Relaxed structures from a DFT study of interstitial H in amorphous Sn-Zn oxide (Sn:Zn = 1:2)

They can include metastable forms and reference structures, such as a clean host or a free molecule. Learned potentials proposed many of the starting structures, and made any amorphous part.

A periodic cell (HO88Sn22Zn44, charge +1), relaxed in r2SCAN:
155
Lattice="12.3919 0 0 0 12.3919 0 0 0 12.3919" pbc="T T T"
O 2.228 2.372 0.151
O 3.367 5.532 0.2
Zn 3.935 9.192 0.282
Sn 8.469 10.441 0.339
O 9.677 12.232 0.269
O 2.072 8.692 0.407
O 4.582 0.655 0.458
Sn 1.684 6.645 0.635
O 7.065 8.978 0.646
Zn 2.664 0.518 0.678
Zn 8.049 0.999 0.732
O 6.94 11.746 0.784
O 0.483 4.841 0.95
O 12.217 10.333 0.97
Zn 3.089 3.809 1.139
O 12.116 7.43 1.114
Zn 10.311 2.854 1.369
O 5.099 3.408 1.379
Zn 5.477 5.449 1.361
O 12.109 1.95 1.507
O 7.532 5.969 1.529
Sn 10.85 8.976 1.603
Zn 10.747 0.381 1.747
Sn 11.132 5.771 1.661
Zn 5.567 0.116 2.059
Zn 7.597 7.888 2.136
O 9.038 1.636 2.226
O 4.191 9.221 2.15
O 9.31 10.187 2.246
O 1.877 0.214 2.424
O 9.629 7.401 2.429
O 9.994 4.365 2.471
Zn 0.466 11.288 2.488
O 2.208 6.808 2.553
O 2.772 3.12 2.946
Zn 1.111 1.959 2.962
Zn 2.494 8.651 2.955
Zn 8.247 5.104 3.054
O 5.063 5.28 3.233
O 6.216 1.331 3.448
Sn 5.383 3.266 3.353
O 11.326 12.118 3.433
O 4.558 11.638 3.537
O 11.445 8.92 3.603
H 2.496 3.718 3.695
O 11.622 5.991 3.727
O 6.408 8.054 3.739
O 7.339 3.627 3.779
Sn 5.166 9.718 3.809
O 1.508 10.142 3.813
Zn 1.237 5.947 3.942
Zn 9.74 10.957 4.01
Zn 2.627 11.798 3.979
Sn 8.248 1.817 4.119
Zn 4.795 6.763 4.333
Sn 10.185 7.483 4.393
Zn 10.557 4.404 4.582
O 8.538 12.304 4.683
O 10.078 2.54 4.841
O 9.019 5.86 4.798
O 3.799 8.512 4.771
O 0.698 1.878 4.93
Zn 11.361 0.963 4.979
O 1.872 4.506 5.001
Zn 4.816 0.553 5.079
O 4.682 2.724 5.143
O 1.2 7.482 5.223
O 9.001 9.013 5.176
Sn 0.237 9.365 5.201
O 6.209 10.356 5.364
Zn 7.117 8.686 5.596
O 2.968 0.023 5.763
O 11.211 10.719 5.771
Zn 0.517 3.56 5.97
Zn 3.461 4.164 6.021
O 3.865 6.131 6.011
Zn 7.298 11.839 6.129
O 7.821 2.113 6.152
Zn 7.793 5.615 6.247
O 11.163 7.988 6.168
O 11.481 4.834 6.361
Sn 2.769 7.813 6.496
Zn 1.734 1.273 6.569
Zn 12.368 6.491 6.579
O 6.255 4.613 6.687
O 1.57 9.539 6.768
O 5.689 0.611 6.86
Zn 9.594 2.205 6.931
Sn 5.988 2.661 6.862
O 6.835 7.323 6.865
O 11.204 1.061 7.026
Sn 9.854 9.564 7.001
Zn 2.655 11.086 7.184
O 8.377 10.899 7.444
Zn 5.138 6.191 7.472
O 4.085 3.105 7.593
Zn 11.739 11.729 7.579
O 1.367 2.846 7.743
O 1.235 7.1 7.941
O 4.027 7.964 7.994
O 1.211 12.226 8.04
Zn 10.395 5.118 8.082
O 8.553 5.66 8.115
O 11.284 10.04 8.337
O 4.106 10.815 8.343
O 10.34 3.221 8.443
Zn 12.03 2.242 8.548
Zn 4.725 0.194 8.577
O 9.199 8.465 8.566
O 6.814 2.63 8.745
Sn 7.533 7.381 8.797
Zn 0.52 8.949 8.754
Zn 7.281 4.462 9.108
O 3.139 5.312 9.146
Zn 7.46 10.588 9.14
O 5.957 5.932 9.224
Sn 2.969 3.122 9.268
O 11.588 5.827 9.39
O 6.339 8.991 9.375
Sn 1.181 5.734 9.487
O 3.185 1.109 9.579
Sn 4.112 9.23 9.555
O 6.29 12.202 9.799
O 2.044 9.579 9.869
O 9.447 1.196 9.984
Sn 7.523 1.341 10.032
Sn 1.434 0.066 10.051
Zn 10.1 9.337 10.201
Zn 9.919 3.17 10.334
O 0.176 1.598 10.386
O 1.332 3.894 10.357
O 11.908 8.655 10.553
O 8.728 10.756 10.641
O 12.159 11.34 10.556
O 4.425 3.557 10.661
O 8.319 4.199 10.735
Sn 4.487 5.64 10.734
O 7.972 7.315 10.774
Zn 10.428 12.139 10.846
O 4.388 7.671 10.963
Zn 11.356 6.874 11.103
O 1.061 6.691 11.165
O 4.781 10.142 11.284
Zn 6.32 8.393 11.37
Sn 0.851 9.864 11.606
Zn 5.537 11.821 11.682
O 6.994 1.899 11.821
O 2.084 11.596 11.752
Sn 0.411 2.957 12.05
O 10.856 3.277 11.954
O 6.057 5.618 11.956
Sn 8.118 5.735 11.964
Zn 5.115 2.42 12.081
O 10.105 5.996 12.308
O 9.867 9.039 12.269

A periodic cell (HO88Sn22Zn44, charge +1), relaxed in HSE06:
155
Lattice="12.3919 0 0 0 12.3919 0 0 0 12.3919" pbc="T T T"
O 2.216 2.382 0.151
O 3.364 5.542 0.199
Zn 3.91 9.232 0.302
Sn 8.476 10.436 0.337
O 9.668 12.213 0.279
O 2.065 8.688 0.376
O 4.574 0.639 0.46
Sn 1.683 6.654 0.628
O 7.077 8.982 0.626
Zn 2.651 0.521 0.673
Zn 8.046 0.985 0.742
O 6.946 11.733 0.787
O 0.481 4.86 0.944
O 12.223 10.317 0.967
O 12.116 7.436 1.117
Zn 3.059 3.824 1.164
Zn 10.329 2.877 1.362
O 5.067 3.406 1.407
Zn 5.468 5.437 1.353
O 12.101 1.942 1.482
O 7.531 5.981 1.516
Sn 10.851 8.975 1.598
Zn 10.742 0.395 1.748
Sn 11.143 5.784 1.656
Zn 5.563 0.12 2.065
Zn 7.598 7.904 2.127
O 9.053 1.654 2.216
O 4.175 9.286 2.174
O 9.31 10.171 2.24
O 1.868 0.198 2.421
O 9.635 7.405 2.434
O 10.016 4.385 2.464
O 2.203 6.816 2.538
Zn 0.461 11.266 2.498
O 2.683 3.139 2.941
Zn 1.092 1.944 2.953
Zn 8.273 5.128 3.039
Zn 2.506 8.643 2.986
O 5.092 5.274 3.243
O 6.266 1.363 3.396
Sn 5.449 3.277 3.356
O 11.324 12.116 3.43
O 11.446 8.923 3.601
O 4.576 11.662 3.576
H 2.445 3.726 3.702
O 11.625 6.004 3.718
O 6.392 8.081 3.73
O 7.382 3.639 3.773
Sn 5.153 9.733 3.835
O 1.499 10.133 3.829
Zn 1.241 5.95 3.935
Zn 9.743 10.959 3.995
Zn 2.628 11.785 3.971
Sn 8.263 1.82 4.107
Zn 4.822 6.766 4.34
Sn 10.198 7.484 4.384
Zn 10.549 4.417 4.589
O 8.547 12.314 4.67
O 10.071 2.545 4.84
O 9.028 5.879 4.798
O 3.8 8.522 4.78
O 0.683 1.879 4.935
Zn 11.351 0.97 4.979
O 1.883 4.522 5.014
Zn 4.769 0.572 5.12
O 4.708 2.716 5.118
O 1.212 7.485 5.222
O 9.014 8.991 5.188
Sn 0.235 9.351 5.205
O 6.214 10.353 5.367
Zn 7.128 8.687 5.588
O 2.939 0.005 5.77
O 11.219 10.694 5.779
Zn 0.539 3.565 5.976
Zn 3.49 4.174 6.002
O 3.878 6.149 6.009
O 7.814 2.107 6.137
Zn 7.314 11.837 6.119
O 11.173 7.981 6.153
Zn 7.801 5.621 6.257
O 11.487 4.831 6.358
Sn 2.769 7.809 6.498
Zn 1.697 1.251 6.569
Zn 12.376 6.489 6.576
O 6.253 4.607 6.659
O 1.569 9.521 6.762
O 5.687 0.628 6.869
Zn 9.592 2.193 6.929
Sn 5.998 2.666 6.862
O 6.842 7.326 6.868
O 11.199 1.045 7.033
Sn 9.86 9.548 6.998
Zn 2.64 11.071 7.202
O 8.391 10.884 7.433
Zn 5.15 6.201 7.471
O 4.096 3.114 7.587
Zn 11.736 11.708 7.579
O 1.373 2.838 7.742
O 1.252 7.075 7.937
O 4.018 7.979 7.987
Zn 10.4 5.104 8.088
O 8.554 5.664 8.121
O 1.199 12.212 8.059
O 11.28 10.014 8.331
O 10.335 3.211 8.449
O 4.088 10.811 8.372
Zn 12.031 2.242 8.544
Zn 4.726 0.183 8.588
O 9.189 8.459 8.555
O 6.832 2.637 8.737
Sn 7.53 7.381 8.795
Zn 0.524 8.932 8.763
Zn 7.29 4.47 9.126
Zn 7.476 10.583 9.138
O 3.139 5.306 9.162
O 5.96 5.929 9.222
Sn 2.975 3.124 9.257
O 11.61 5.831 9.372
O 6.344 8.987 9.366
Sn 1.192 5.728 9.491
O 3.161 1.12 9.566
Sn 4.103 9.217 9.562
O 6.299 12.214 9.806
O 2.046 9.552 9.88
O 9.409 1.199 10.01
Sn 7.498 1.363 10.047
Sn 1.419 0.078 10.054
Zn 10.104 9.325 10.196
Zn 9.91 3.16 10.344
O 1.332 3.883 10.333
O 0.172 1.601 10.391
O 11.914 8.651 10.564
O 8.735 10.743 10.645
O 12.154 11.343 10.554
O 4.415 3.556 10.659
Sn 4.492 5.633 10.734
O 8.318 4.202 10.759
O 7.963 7.3 10.764
O 4.396 7.655 10.94
Zn 10.405 12.132 10.853
Zn 11.365 6.855 11.098
O 1.055 6.665 11.168
O 4.78 10.125 11.284
Zn 6.315 8.393 11.356
Sn 0.843 9.868 11.596
O 2.069 11.599 11.733
Zn 5.545 11.806 11.691
O 6.98 1.895 11.833
O 10.88 3.303 11.944
O 6.058 5.6 11.949
Sn 0.415 2.959 12.034
Sn 8.116 5.745 11.965
Zn 5.1 2.421 12.102
O 10.098 6.005 12.318
O 9.87 9.044 12.276

A periodic cell (HO88Sn22Zn44, charge +1), relaxed in r2SCAN:
155
Lattice="12.3919 0 0 0 12.3919 0 0 0 12.3919" pbc="T T T"
O 2.294 2.408 0.055
O 3.353 5.549 0.164
Zn 3.961 9.178 0.248
Sn 8.451 10.467 0.241
O 9.653 12.307 0.156
O 4.609 0.683 0.433
O 2.081 8.713 0.417
Sn 1.677 6.661 0.612
O 7.074 9 0.645
Zn 2.688 0.567 0.654
Zn 8.033 1.077 0.659
O 6.958 11.785 0.755
O 0.488 4.888 0.899
O 12.247 10.366 0.97
Zn 3.163 3.809 1.071
O 12.096 7.448 1.109
O 5.171 3.425 1.328
Zn 5.514 5.462 1.354
Zn 10.459 2.68 1.507
O 7.56 5.957 1.516
O 12.303 2.121 1.55
Sn 11.124 5.758 1.613
Sn 10.86 9.021 1.589
Zn 10.268 12.365 1.947
Zn 5.578 0.11 2.038
Zn 7.561 7.871 2.116
O 4.197 9.21 2.119
O 8.997 1.58 2.235
O 9.428 10.425 2.189
O 1.934 0.265 2.414
O 10.009 4.33 2.422
O 9.582 7.502 2.409
Zn 0.445 11.446 2.429
O 2.194 6.836 2.532
Zn 2.447 8.709 2.848
O 2.939 3.15 2.93
Zn 1.206 2.016 2.998
Zn 8.262 5.047 3.021
O 5.061 5.291 3.208
Sn 5.335 3.265 3.323
O 6.175 1.327 3.454
O 4.557 11.626 3.505
O 11.335 12.157 3.477
O 11.416 8.951 3.596
H 2.607 3.762 3.651
O 11.596 6.012 3.681
O 6.393 8.055 3.724
O 7.308 3.613 3.76
Sn 5.145 9.709 3.792
O 1.476 10.172 3.76
Zn 1.22 5.973 3.917
Zn 2.632 11.779 3.958
Sn 8.214 1.815 4.133
Zn 9.762 10.892 4.17
Zn 4.745 6.769 4.295
Sn 10.165 7.493 4.361
Zn 10.558 4.42 4.556
O 3.772 8.514 4.748
O 8.513 12.293 4.667
O 10.06 2.562 4.815
O 9.008 5.865 4.762
O 0.734 1.915 4.932
O 1.893 4.511 4.933
Zn 4.816 0.565 5.044
Zn 11.377 1.041 4.963
O 4.688 2.746 5.146
O 8.992 9.05 5.143
O 1.171 7.488 5.213
Sn 0.24 9.381 5.167
O 6.179 10.348 5.357
Zn 7.106 8.69 5.577
O 2.972 0.032 5.737
O 11.197 10.709 5.778
Zn 0.551 3.603 5.963
Zn 3.467 4.176 6.004
O 3.854 6.138 6
O 11.132 7.993 6.145
Zn 7.27 11.827 6.112
O 7.83 2.127 6.157
Zn 7.791 5.617 6.222
O 11.487 4.848 6.336
Sn 2.753 7.821 6.474
Zn 1.746 1.285 6.563
Zn 12.341 6.521 6.586
O 6.259 4.621 6.696
O 1.558 9.554 6.742
O 5.686 0.619 6.831
O 6.848 7.329 6.847
Zn 9.601 2.236 6.941
Sn 5.986 2.669 6.855
O 11.213 1.095 7.009
Sn 9.848 9.547 7.007
Zn 2.653 11.095 7.152
Zn 5.145 6.219 7.449
O 8.362 10.887 7.415
O 4.083 3.12 7.589
Zn 11.723 11.759 7.571
O 1.369 2.861 7.736
O 1.222 7.122 7.934
O 4.011 7.976 7.97
O 1.212 12.24 8.021
Zn 10.39 5.141 8.071
O 8.546 5.657 8.094
O 11.274 10.07 8.336
O 4.092 10.835 8.329
Zn 4.718 0.217 8.544
O 10.36 3.255 8.454
Zn 12.041 2.274 8.556
O 9.209 8.464 8.564
O 6.835 2.606 8.728
Sn 7.546 7.378 8.786
Zn 0.523 8.97 8.754
Zn 7.262 4.451 9.088
O 3.111 5.327 9.149
Zn 7.404 10.561 9.085
O 5.951 5.939 9.209
Sn 2.966 3.154 9.262
O 6.306 8.963 9.332
O 11.567 5.878 9.376
Sn 1.156 5.751 9.485
Sn 4.115 9.24 9.53
O 3.184 1.137 9.559
O 6.272 12.2 9.751
O 9.504 1.225 9.928
O 2.054 9.604 9.861
Sn 1.471 0.068 10.03
Sn 7.581 1.273 9.962
Zn 10.152 9.536 10.167
O 1.27 3.881 10.316
O 0.109 1.543 10.422
Zn 9.922 3.219 10.361
O 11.908 8.711 10.547
O 12.199 11.34 10.533
O 4.435 3.59 10.636
O 8.599 10.704 10.601
O 8.32 4.241 10.708
Sn 4.485 5.67 10.719
O 7.965 7.338 10.765
Zn 10.768 0.159 10.971
O 4.369 7.697 10.953
O 1.053 6.74 11.143
Zn 11.322 6.953 11.077
Zn 6.333 8.421 11.348
O 4.807 10.152 11.26
Sn 0.875 9.888 11.608
O 7.012 1.913 11.715
O 2.112 11.621 11.746
Zn 5.543 11.842 11.652
O 6.052 5.683 11.949
Sn 8.117 5.757 11.944
Zn 5.149 2.433 12.024
O 10.844 3.176 12.002
Sn 0.431 3.002 12.096
O 10.109 6.009 12.27
O 9.884 9.092 12.26

A periodic cell (HO88Sn22Zn44, charge +1), relaxed in HSE06:
155
Lattice="12.3919 0 0 0 12.3919 0 0 0 12.3919" pbc="T T T"
O 2.284 2.422 0.066
O 3.343 5.562 0.159
Sn 8.46 10.464 0.242
O 9.646 12.292 0.163
Zn 3.946 9.177 0.253
O 4.606 0.669 0.432
O 2.07 8.707 0.389
Zn 2.681 0.569 0.646
Sn 1.67 6.669 0.606
O 7.087 9.006 0.63
Zn 8.032 1.064 0.659
O 6.965 11.774 0.759
O 0.481 4.902 0.891
O 12.254 10.353 0.967
Zn 3.149 3.826 1.088
O 12.089 7.449 1.111
O 5.152 3.422 1.345
Zn 5.527 5.445 1.352
O 12.308 2.139 1.541
Zn 10.467 2.697 1.505
O 7.564 5.966 1.501
Sn 11.127 5.766 1.606
Sn 10.864 9.021 1.589
Zn 5.573 0.108 2.043
Zn 10.235 12.358 1.967
Zn 7.566 7.883 2.108
O 4.191 9.233 2.131
O 9.001 1.589 2.232
O 9.432 10.418 2.191
O 1.929 0.253 2.412
O 10.021 4.348 2.414
O 9.585 7.513 2.414
Zn 0.44 11.432 2.438
O 2.178 6.839 2.517
O 2.93 3.159 2.943
Zn 2.457 8.698 2.869
Zn 1.213 2.01 2.989
Zn 8.273 5.054 3.009
O 5.074 5.284 3.214
Sn 5.349 3.269 3.327
O 6.177 1.34 3.445
O 4.567 11.622 3.522
O 11.333 12.155 3.478
O 11.42 8.947 3.596
O 7.318 3.609 3.732
H 2.603 3.759 3.668
O 11.592 6.021 3.67
O 6.382 8.07 3.717
Sn 5.134 9.707 3.805
O 1.469 10.162 3.773
Zn 1.218 5.975 3.914
Zn 2.635 11.765 3.952
Sn 8.212 1.821 4.127
Zn 9.769 10.889 4.179
Zn 4.76 6.767 4.3
Sn 10.175 7.492 4.352
Zn 10.549 4.433 4.562
O 8.515 12.305 4.655
O 10.046 2.568 4.809
O 9.01 5.88 4.758
O 3.769 8.518 4.753
O 0.728 1.922 4.929
O 1.906 4.522 4.937
Zn 11.373 1.058 4.953
Zn 4.8 0.574 5.059
O 4.704 2.753 5.143
O 1.179 7.49 5.217
O 9.006 9.034 5.151
Sn 0.239 9.366 5.167
O 6.181 10.343 5.348
Zn 7.116 8.692 5.567
O 2.96 0.023 5.739
O 11.203 10.681 5.781
Zn 0.572 3.611 5.967
Zn 3.488 4.191 6.001
O 3.862 6.157 6.005
O 7.821 2.135 6.142
O 11.135 7.985 6.131
Zn 7.282 11.817 6.102
Zn 7.795 5.628 6.233
O 11.494 4.848 6.332
Sn 2.752 7.821 6.476
Zn 1.726 1.272 6.559
Zn 12.345 6.522 6.59
O 6.259 4.62 6.685
O 1.56 9.543 6.729
O 5.688 0.634 6.834
Zn 9.601 2.224 6.934
Sn 5.989 2.677 6.853
O 6.854 7.336 6.852
O 11.211 1.082 7.006
Sn 9.855 9.53 7.005
Zn 2.645 11.088 7.162
O 8.374 10.866 7.402
Zn 5.155 6.235 7.452
O 4.092 3.131 7.595
Zn 11.725 11.741 7.564
O 1.375 2.859 7.733
O 1.237 7.104 7.933
O 4.001 7.995 7.965
O 1.204 12.233 8.034
Zn 10.393 5.126 8.077
O 8.547 5.667 8.1
O 11.273 10.048 8.328
O 4.074 10.836 8.355
Zn 4.723 0.209 8.549
Zn 12.043 2.274 8.549
O 10.355 3.243 8.456
O 9.201 8.457 8.552
O 6.845 2.617 8.717
Sn 7.544 7.381 8.784
Zn 0.527 8.958 8.767
Zn 7.265 4.464 9.096
Zn 7.423 10.561 9.086
O 3.111 5.327 9.169
O 5.951 5.945 9.211
Sn 2.971 3.159 9.258
O 6.31 8.964 9.324
O 11.588 5.88 9.357
Sn 1.166 5.746 9.489
Sn 4.11 9.235 9.536
O 3.161 1.149 9.55
O 6.286 12.214 9.758
O 9.467 1.224 9.945
O 2.057 9.577 9.875
Sn 1.455 0.087 10.03
Sn 7.556 1.304 9.973
Zn 10.152 9.518 10.166
O 1.275 3.877 10.304
O 0.109 1.551 10.424
Zn 9.915 3.211 10.367
O 12.198 11.346 10.528
O 4.423 3.594 10.638
O 11.912 8.713 10.561
O 8.606 10.685 10.61
O 8.319 4.245 10.721
Sn 4.489 5.668 10.724
O 7.959 7.326 10.754
O 4.379 7.688 10.94
Zn 10.744 0.146 10.969
O 1.041 6.717 11.146
Zn 11.332 6.937 11.072
Zn 6.337 8.429 11.334
O 4.804 10.138 11.26
Sn 0.871 9.896 11.599
O 7.002 1.916 11.726
O 2.097 11.629 11.725
Zn 5.551 11.825 11.659
O 6.055 5.666 11.942
Sn 8.115 5.763 11.94
Zn 5.138 2.433 12.039
O 10.862 3.187 11.995
Sn 0.434 3.011 12.094
O 10.1 6.015 12.276
O 9.887 9.097 12.275

A periodic cell (HO88Sn22Zn44, charge +1), relaxed in r2SCAN:
155
Lattice="12.3919 0 0 0 12.3919 0 0 0 12.3919" pbc="T T T"
O 2.316 2.42 0.065
O 3.374 5.569 0.171
O 9.588 12.272 0.189
Zn 3.947 9.22 0.254
Sn 8.426 10.45 0.28
O 4.59 0.681 0.445
O 2.072 8.739 0.419
Sn 1.692 6.681 0.612
O 7.057 8.975 0.641
Zn 2.668 0.574 0.662
Zn 7.996 1.063 0.69
O 6.922 11.763 0.767
O 0.524 4.896 0.901
O 12.22 10.367 0.968
Zn 3.143 3.839 1.09
O 12.1 7.443 1.106
O 5.164 3.445 1.328
Zn 5.521 5.472 1.345
O 12.314 2.118 1.531
Zn 10.469 2.67 1.483
O 7.579 5.936 1.51
Sn 11.153 5.735 1.611
Sn 10.854 9.004 1.596
Zn 10.271 12.362 1.944
Zn 5.551 0.114 2.05
Zn 7.566 7.851 2.121
O 4.2 9.232 2.122
O 9.002 1.585 2.235
O 9.415 10.4 2.208
O 1.926 0.265 2.422
O 10.031 4.316 2.422
O 9.58 7.494 2.42
Zn 0.441 11.443 2.422
O 2.206 6.851 2.533
O 2.931 3.159 2.937
Zn 2.454 8.722 2.852
Zn 1.202 2.023 2.991
Zn 8.286 5.038 3.018
O 5.072 5.303 3.205
Sn 5.342 3.277 3.321
O 6.179 1.336 3.446
O 4.551 11.635 3.526
O 11.332 12.158 3.473
O 11.427 8.94 3.597
H 2.602 3.766 3.664
O 11.608 6.008 3.682
O 6.399 8.062 3.722
O 7.315 3.619 3.764
Sn 5.153 9.719 3.795
O 1.476 10.179 3.759
Zn 1.231 5.986 3.916
Zn 2.623 11.789 3.971
Sn 8.218 1.819 4.134
Zn 9.758 10.894 4.172
Zn 4.75 6.775 4.296
Sn 10.174 7.489 4.366
Zn 10.569 4.417 4.562
O 3.78 8.525 4.748
O 8.516 12.298 4.677
O 10.061 2.562 4.822
O 9.019 5.861 4.765
O 0.733 1.924 4.929
O 1.897 4.523 4.934
Zn 11.381 1.042 4.96
Zn 4.812 0.574 5.055
O 4.69 2.755 5.142
O 1.181 7.495 5.216
O 9.002 9.048 5.152
Sn 0.245 9.384 5.167
O 6.193 10.354 5.356
Zn 7.115 8.695 5.575
O 2.969 0.046 5.745
O 11.201 10.713 5.77
Zn 0.555 3.614 5.96
Zn 3.467 4.189 6.007
O 3.858 6.151 6
O 11.142 7.995 6.147
Zn 7.275 11.831 6.125
O 7.829 2.135 6.16
Zn 7.798 5.624 6.221
O 11.492 4.854 6.346
Sn 2.765 7.839 6.475
Zn 1.749 1.303 6.567
Zn 12.352 6.523 6.591
O 6.259 4.635 6.688
O 1.571 9.57 6.733
O 5.69 0.628 6.838
Sn 5.984 2.683 6.847
O 6.853 7.338 6.849
Zn 9.602 2.231 6.941
O 11.218 1.094 7.008
Sn 9.863 9.555 7.009
Zn 2.655 11.111 7.165
O 8.371 10.884 7.426
Zn 5.143 6.22 7.455
O 4.084 3.128 7.583
Zn 11.738 11.759 7.569
O 1.376 2.886 7.731
O 1.237 7.142 7.93
O 4.028 7.995 7.969
O 1.217 12.253 8.028
Zn 10.402 5.131 8.089
O 8.56 5.667 8.093
O 11.293 10.068 8.328
O 4.11 10.839 8.321
Zn 12.046 2.28 8.546
O 10.35 3.242 8.464
Zn 4.723 0.221 8.553
O 9.223 8.454 8.561
O 6.808 2.642 8.729
Sn 7.546 7.386 8.783
Zn 0.523 8.982 8.757
Zn 7.284 4.471 9.085
O 3.149 5.348 9.125
Zn 7.436 10.586 9.115
O 5.967 5.953 9.211
Sn 2.976 3.158 9.263
O 11.602 5.876 9.369
O 6.339 8.983 9.367
Sn 1.195 5.773 9.475
Sn 4.115 9.256 9.534
O 3.199 1.141 9.562
O 6.29 12.21 9.767
O 9.46 1.202 9.94
O 2.044 9.619 9.862
Sn 1.449 0.099 10.038
Sn 7.538 1.338 9.986
Zn 10.093 9.357 10.195
O 1.338 3.936 10.343
O 0.203 1.634 10.375
Zn 9.944 3.169 10.376
O 12.168 11.376 10.543
O 4.452 3.603 10.634
O 11.902 8.703 10.56
O 8.706 10.743 10.603
O 8.326 4.212 10.714
Sn 4.491 5.677 10.718
O 8.01 7.333 10.755
Zn 10.459 12.187 10.839
O 4.365 7.706 10.942
O 1.085 6.762 11.136
Zn 11.372 6.914 11.088
O 4.781 10.173 11.257
Zn 6.319 8.347 11.363
Sn 0.855 9.909 11.604
O 2.087 11.636 11.748
Zn 5.526 11.853 11.655
O 6.975 1.92 11.756
Sn 8.142 5.745 11.939
O 6.066 5.763 11.944
Zn 5.1 2.434 12.043
O 10.87 3.234 12.004
Sn 0.45 2.99 12.066
O 10.127 6.01 12.276
O 9.85 9.068 12.279

A periodic cell (HO88Sn22Zn44, charge +1), relaxed in HSE06:
155
Lattice="12.3919 0 0 0 12.3919 0 0 0 12.3919" pbc="T T T"
O 2.307 2.432 0.071
O 3.366 5.581 0.167
O 9.582 12.263 0.198
Zn 3.928 9.223 0.262
Sn 8.438 10.453 0.282
O 4.585 0.667 0.444
O 2.061 8.729 0.386
Sn 1.686 6.687 0.606
O 7.073 8.987 0.627
Zn 2.661 0.575 0.652
Zn 7.994 1.056 0.692
O 6.931 11.756 0.771
O 0.518 4.91 0.897
O 12.228 10.354 0.965
Zn 3.131 3.852 1.105
O 12.092 7.446 1.109
O 5.144 3.437 1.347
Zn 5.531 5.45 1.342
O 12.321 2.134 1.521
Zn 10.48 2.689 1.483
O 7.579 5.949 1.494
Sn 11.156 5.745 1.604
Sn 10.858 9.006 1.595
Zn 10.238 12.359 1.967
Zn 5.546 0.112 2.054
Zn 7.569 7.866 2.111
O 4.19 9.267 2.135
O 9.006 1.598 2.233
O 9.422 10.397 2.208
O 1.923 0.253 2.418
O 10.042 4.336 2.416
O 9.581 7.509 2.424
Zn 0.436 11.428 2.433
O 2.192 6.855 2.519
O 2.922 3.169 2.949
Zn 2.466 8.71 2.882
Zn 1.211 2.018 2.983
Zn 8.294 5.047 3.004
O 5.085 5.294 3.211
Sn 5.357 3.279 3.326
O 6.184 1.351 3.433
O 4.562 11.635 3.547
O 11.33 12.157 3.476
O 11.428 8.94 3.596
O 7.325 3.616 3.74
H 2.595 3.771 3.673
O 11.603 6.02 3.671
O 6.383 8.078 3.715
Sn 5.14 9.72 3.812
O 1.467 10.17 3.772
Zn 1.227 5.987 3.912
Zn 2.626 11.775 3.965
Sn 8.216 1.825 4.128
Zn 9.768 10.891 4.182
Zn 4.766 6.773 4.301
Sn 10.182 7.489 4.356
Zn 10.559 4.431 4.567
O 8.517 12.31 4.661
O 10.047 2.569 4.816
O 9.02 5.877 4.76
O 3.774 8.528 4.75
O 0.728 1.931 4.926
O 1.912 4.535 4.938
Zn 11.377 1.061 4.952
Zn 4.794 0.585 5.073
O 4.708 2.758 5.14
O 1.188 7.496 5.218
O 9.015 9.033 5.16
Sn 0.243 9.368 5.168
O 6.193 10.348 5.351
Zn 7.124 8.695 5.565
O 2.956 0.035 5.748
O 11.206 10.686 5.775
Zn 0.578 3.62 5.964
Zn 3.488 4.201 6.005
O 3.868 6.169 6.005
O 7.821 2.139 6.147
O 11.143 7.986 6.134
Zn 7.287 11.824 6.114
Zn 7.805 5.633 6.234
O 11.499 4.852 6.339
Sn 2.762 7.835 6.477
Zn 1.727 1.288 6.563
Zn 12.355 6.525 6.593
O 6.265 4.631 6.684
O 1.571 9.555 6.722
O 5.692 0.642 6.843
Sn 5.989 2.688 6.848
Zn 9.604 2.22 6.935
O 6.861 7.345 6.855
O 11.216 1.082 7.007
Sn 9.868 9.536 7.007
Zn 2.645 11.1 7.176
O 8.385 10.868 7.412
Zn 5.154 6.235 7.458
O 4.094 3.14 7.589
Zn 11.737 11.741 7.562
O 1.384 2.879 7.727
O 1.252 7.121 7.928
O 4.018 8.012 7.964
O 1.207 12.243 8.041
Zn 10.406 5.117 8.092
O 8.563 5.677 8.099
O 11.29 10.044 8.32
O 4.088 10.838 8.351
Zn 12.051 2.279 8.542
O 10.349 3.232 8.465
Zn 4.726 0.213 8.56
O 9.212 8.453 8.555
O 6.823 2.646 8.72
Sn 7.543 7.388 8.784
Zn 0.526 8.967 8.767
Zn 7.287 4.481 9.089
O 3.148 5.347 9.146
Zn 7.455 10.587 9.112
O 5.969 5.96 9.213
Sn 2.979 3.161 9.258
O 11.621 5.88 9.349
O 6.344 8.986 9.354
O 3.176 1.151 9.55
Sn 1.203 5.766 9.48
Sn 4.107 9.247 9.54
O 6.301 12.221 9.775
O 2.047 9.59 9.874
Sn 1.434 0.112 10.037
O 9.425 1.206 9.956
Sn 7.516 1.36 9.997
Zn 10.1 9.354 10.192
O 1.336 3.926 10.322
O 0.202 1.637 10.382
Zn 9.936 3.163 10.382
O 12.165 11.38 10.539
O 4.436 3.604 10.635
O 11.907 8.701 10.571
O 8.714 10.736 10.611
O 8.327 4.221 10.722
Sn 4.496 5.672 10.721
O 7.995 7.324 10.75
Zn 10.443 12.189 10.846
O 4.38 7.694 10.927
O 1.07 6.733 11.141
Zn 11.379 6.897 11.083
Zn 6.321 8.375 11.345
O 4.785 10.152 11.258
Sn 0.849 9.914 11.595
O 2.074 11.639 11.725
Zn 5.532 11.835 11.664
O 6.968 1.924 11.763
O 6.069 5.716 11.935
Sn 8.137 5.752 11.934
O 10.888 3.244 11.996
Zn 5.091 2.434 12.055
Sn 0.453 2.994 12.064
O 10.117 6.015 12.282
O 9.856 9.08 12.29
